{"compound": "Im-3m Cs(110) on top of C2/c SnNb2O6(100)", "method": "r2SCAN+rVV10 with HSE06 band edges", "remark": "this method failed a lab check: a barrier's change between two metals on one substrate", "Schottky barrier to the conduction band [eV]": 0.281, "Schottky barrier to the valence band [eV]": 2.20}
{"compound": "C2/m Nb6C5(11-1) on top of Pm-3m LaAlO3(110)", "method": "r2SCAN+rVV10 with HSE06 band edges", "remark": "this method failed a lab check: a barrier's change between two metals on one substrate", "Schottky barrier to the conduction band [eV]": 0.619, "Schottky barrier to the valence band [eV]": 4.25}